Calculated properties

MgCdHg4S6 (space group Cm) by DFT-PBEsol → volume per atom 24.9 Å3/atom
(1 1 0)-oriented Co2CuAl2 surface (space group I4/mmm), 8.0 Å thick by DFT-r2SCAN (remark: doubtful) → workfunction 4.66 eV